crystal & space group & case & functional & remark & result \\
\hline
CoSi & P2₁3 & one I atom captured by the Co monovacancy, 6 Co and 7 Si neighbouring I, after migration of one Si from its own sublattice to that of Co & PBEsol on rescaled r2SCAN geometries & not checked against measurements; the small cell strains the interstitial, raising its energy & binding energy of interstitial I to the vacancy (positive if they attract, without zero-point energy) 3.72 eV; binding energy of interstitial I to the vacancy (positive if they attract, with zero-point energy from r2SCAN) 3.71 eV \\
Al₂Pt & Fm3̄m & one I atom captured by the Pt monovacancy, I at a site neighboring 8 Al & DFT-r2SCAN & not checked against measurements; the lowest interstitial has a host atom off its site, which may take a high barrier to reach; in the undisturbed crystal it would dissolve less, bind to vacancies much more strongly and perhaps move faster & binding energy of interstitial I to the vacancy (positive if they attract, without zero-point energy) 2.74 eV; binding energy of interstitial I to the vacancy (positive if they attract, with zero-point energy) 2.74 eV \\
TaN & P6̄m2 & one I atom captured by the Ta monovacancy, I coordinated by 6 N and 8 Ta & DFT-r2SCAN & not checked against measurements; the small cell strains the interstitial, raising its energy & binding energy of interstitial I to the vacancy (positive if they attract, without zero-point energy) 10.45 eV; binding energy of interstitial I to the vacancy (positive if they attract, with zero-point energy) 10.47 eV \\